First-principles data

compound, space group, system, functional, remark, surface energy [J/m²]
CaSiP2(103) surface, P4_12_12, -, DFT-r2SCAN, perhaps lowered by a distortion, 0.8
A15 SnTa3(221) surface, -, -, r2SCAN+rVV10, -, 2.5
zirconium tungstate(0001) surface, P-3m1, -, r2SCAN+rVV10, -, 0.3
In4CuPt(101) surface, P4/mmm, -, DFT-r2SCAN, -, 0.8
Bi5InCd2(10-1) surface, C2/m, -, RPBE, perhaps lowered by a distortion, 0.1
LaFeTeO6, P-31c, (10-10) surface, r2SCAN+U, -, 1.1
Au4HfMg(11-1) surface, C2/m, -, DFT-r2SCAN, -, 1.4
La4Sb3O4(001) surface, I4/mmm, -, r2SCAN+rVV10, -, 0.8
CuRbTe3(1-10) surface, P-1, -, r2SCAN+rVV10, -, 0.3
Ta5Nb2W5, C2/m, (31-3) surface, DFT-r2SCAN, -, 2.9
stronalsite (Al4SrNa2Si4O16), -, (100) face, DFT-r2SCAN, -, 1.2
AlZnAsS(11-20) surface, R3m, -, r2SCAN+rVV10, -, 0.8
W4LiNaO12(211) surface, Amm2, -, DFT-r2SCAN, -, 0.9
Ni4Sc5Si6(012) surface, Immm, nonmagnetic calculation, DFT-r2SCAN, -, 1.7
Ti3HfO8(-112) surface, P-1, -, r2SCAN+rVV10, -, 1.3
RhOsSc2(110) surface, Fm-3m, -, DFT-r2SCAN, -, 2.1
CuAsTe(011) surface, Pnma, -, r2SCAN+rVV10, -, 0.5
OsV3Ta2(10-12) surface, P6_3/mmc, -, DFT-r2SCAN, -, 3.4
W2GaC, P63/mmc, (10-10) surface, DFT-r2SCAN, -, 1.6
V2Ti3Ge3(10-10) surface, P6_3/mcm, -, DFT-r2SCAN, -, 2.1
LaSiO(101) surface, P4/nmm, -, DFT-r2SCAN, -, 0.0
Rh3Y(11-23) surface, P6_3/mmc, -, r2SCAN+rVV10, -, 2.4
Ge3Te2Se(10-11) surface, P-3m1, -, r2SCAN+rVV10, perhaps lowered by a distortion, 0.4
HgMgTe2(110) surface, I-42d, -, r2SCAN+rVV10, -, 0.3
Rb3GeTe3(20-1) surface, C2/c, -, r2SCAN+rVV10, -, 0.3
Mg15SnTe8S8, C2, (011) surface, DFT-r2SCAN, -, 0.4
Mo5GeB2, I4/mcm, (001) surface, DFT-r2SCAN, -, 2.4
Ga3Ni12Hf(110) surface, Im-3m, -, DFT-r2SCAN, -, 2.3
Sn2AgTe3(01-12) surface, P-3m1, -, r2SCAN+rVV10, -, 0.4
Ti5Mg4AgO16(01-2) surface, P1, -, DFT-r2SCAN, may be polar, 1.0
Zn4Fe5(110) surface, I4/mmm, -, DFT-r2SCAN, -, 1.4
Pb2TeO5(110) surface, C2/c, -, r2SCAN+rVV10, -, 0.6